First-principles data

crystal  symmetry  theory  formation energy from the elements [eV per atom]
Ca2Hg2Te  R-3m  DFT-r2SCAN  -0.97
ordered W0.5Mo0.5S2  No. 187  HSE06+D3  -0.90
Y4N2Te3  No. 12  DFT-r2SCAN  -1.78
Li4Se  No. 141  DFT-r2SCAN  -0.74